Simulation summary

At the ωB97M-V//ωB97X-D3(BJ) level, the gas-phase dissociative ionization e⁻ + ScCl2(NHMe) → ScCl(NHMe) + Cl⁺ + 2 e⁻ (remark: not checked against measurements) shows a minimum energy thermochemically required for the reaction at 0 K of 18.37 eV. According to RPBE ΔSCF on r2SCAN+rVV10 geometries, a Cl atom (bonded to Si, and to Ru of the surface; one of 2 alike) of intact adsorbed SiMeCl3 on bare, unpassivated (110) RuAl (areal coverage of 1.00 per square nanometer) (remark: its lab check passed, but had no case like this; at best metastable, as a reacted form is lower) has a BE(Cl 2p3/2) relative to the Fermi edge with single-line experimental calibration of 200.46 eV. At the r²SCAN level, indium monophosphide (space group #216) (sheared along [110] on (001), cell otherwise free to relax) shows a strain normal to the shear plane at 21% shear strain of 3.4 %, a strain normal to the shear plane at 24.5% shear strain of 4.3 %, a strain normal to the shear plane at 28% shear strain of 5.3 %, a strain normal to the shear plane at 31.5% shear strain of 6.5 %, a strain normal to the shear plane at 35% shear strain of 7.5 % and a strain normal to the shear plane at 38.5% shear strain of 10.4 %. According to optB88-vdW//rev-vdW-DF2, Ru(cymene)(tmm) adsorbed on Ru(0001) precovered with 5.0 H per nm² (1.59 nm² cell, cymene: p-cymene, tmm: trimethylenemethane) (remark: the same calculation in rev-vdW-DF2 missed its lab check on clean surfaces; the search may have missed a lower arrangement of the layer) has an energy of adsorption (negative = exothermic) of -1.60 eV and a change in adsorbate binding energy from the clean surface (positive = weakened, negative = strengthened) of 0.13 eV. According to scalar-relativistic ωB97M-V, an isolated pair of neutral Na and Re atoms (lowest electronic state found, relative to the separate atoms) (remark: not checked against measurements; lacks spin-orbit coupling, which matters here) has an energy relative to the separated atoms at R = 1.5 Å of 13.11 eV, an energy relative to the separated atoms at R = 1.6 Å of 9.315 eV, an energy relative to the separated atoms at R = 1.8 Å of 4.861 eV, an energy relative to the separated atoms at R = 2 Å of 2.414 eV, an energy relative to the separated atoms at R = 2.2 Å of 1.134 eV and an energy relative to the separated atoms at R = 2.4 Å of 0.491 eV. At the optB88-vdW//rev-vdW-DF2 level, Rh(CH2CHCH2)(CO)(ads) → Rh(CO)(ads) + CH2CHCH2(ads) on Rh(111) (remark: this method puts whole depositions too far uphill) shows a ΔE of reaction with adsorbates at infinite separation of 0.12 eV. At the r2SCAN + T-matrix and Boltzmann transport level, C incorporated on the O sublattice (C(O)) in B4 zinc monoxide (RTA at 300 K, 1×10^20 uncharged defects per cm³, each with 2 unpaired electrons) (remark: this method missed its lab check; leaves out scattering by the defect's spin or reorientation; the change in the bonds probably reaches beyond the atoms calculated) shows a phonon frequency at 50% cumulative lattice thermal conductivity of 2.3 THz and a cutoff phonon mean free path for 50% accumulation of κ_lat of 67 nm. According to r2SCAN on r2SCAN+rVV10 geometries, a surface O atom (bonded to 2 Zr, and to C of the adsorbate; 0.1 Å above the adsorbate-free surface's top heavy atom) beside intact adsorbed Mo(CO)6 on bare monoclinic ZrO2(-111) (coverage 0.75 per nm²) has a Bader effective charge of oxygen in the ground state of -1.31 e and a Q_Bader of O (final state, incl. core-hole charge) of -0.79 e. At the r2SCAN + Boltzmann transport with a constant mean free path level, Mo2Hf (space group #194) (structure optimized with r2SCAN) (remark: not checked against measurements) shows an orbital MR (B ⊥ I, Bλ = 100 T nm, three-axis average) of 2.0 %, an orbital MR (B ⊥ I, Bλ = 1000 T nm, three-axis average) of 45 %, a relative resistivity change from orbital motion in a longitudinal magnetic field, averaged over three axes at Bℓ = 100 T nm of 0.61 % and a relative resistivity change from orbital motion in a longitudinal magnetic field, averaged over three axes at Bℓ = 1000 T nm of 7.3 %. According to optB88-vdW on rev-vdW-DF2 geometries, an ordered monolayer of the phosphonic acid C12H27O3P (R-PO(OH)2 → RPO3H* + ½ H2, R = dodecyl) on bare W(110) (4.72 molecules per nm², 1 per cell) (remark: not checked against measurements) has a SAM formation energy per molecule vs the unfunctionalized surface and gas-phase precursor (negative if exothermic) of -4.30 eV. At the CCSD(T) with measured sublimation enthalpies level, the reaction 5 Al(CH3CH(CH2)CH3)3(g) + TaF5(g) → Ta(s) + 5 Al(CH3CH(CH2)CH3)2F(g) + 5/2 CH3CH(CH3)CH3(g) + 5/2 CH3C(CH2)CH3(g) shows a Δ_rH(298 K) of -1.97 eV. At the CCSD(T)//ωB97X-D3(BJ) level, the gas-phase dissociative electron attachment e⁻ + Mg(O2CH)2 → Mg(O2CH) + O2CH⁻ (remark: not checked against measurements) shows a minimum energy thermochemically required for the reaction at 0 K of 2.23 eV.